Calculated properties

Within r2SCAN on HSE06 geometries, a defect pair of B incorporated on the Al sublattice and Y incorporated on the Al sublattice in w-AlN (charge -1, spin 1/2, about Cs symmetry, nucleus: N with 4 Al at 1.85 to 1.89 Å, 2.98 Å from the atom with the most spin) (remark: in a test radical the isotropic part was over 25% off the all-electron value) is found to have an isotropic ¹⁴N hfcc of 22.2 MHz and a ¹⁴N anisotropic hyperfine constant b (A∥ = a + 2b) of 1.99 MHz.